DFT results

B2GP-PLYP-D3(BJ)//ωB97X-D3(BJ) predicts that the gas-phase dissociative ionization e⁻ + CF3CH=CHF → CF3CCHF⁺ (rearranged) + H + 2 e⁻ (parent molecule: (E)-1,3,3,3-tetrafluoropropene) (remark: this method's mean absolute error is over its lab check's limit) has a thermochemical threshold Eth(0 K) of 12.65 eV.
CCSD(T)//ωB97X-D3(BJ) gives dissociative electron capture by Sc(SiH3)3 in the gas phase giving Sc(SiH3)2 + SiH3⁻ (remark: not checked against measurements) a thermochemical threshold Eth(0 K) of 1.04 eV.
ωB97M-V//ωB97X-D3(BJ) gives the F-loss channel forming SiClBr2⁻ in DEA to gaseous SiFClBr2 (remark: not checked against measurements) a thermochemical threshold Eth(0 K) of 3.34 eV.
PBE0-D3(BJ)//ωB97X-D3(BJ) gives the gas-phase dissociative ionization e⁻ + Si2H3 → SiH2Si⁺ + H + 2 e⁻ (parent molecule: disilenyl radical) (remark: not checked against measurements) a thermochemical threshold Eth(0 K) of 10.57 eV.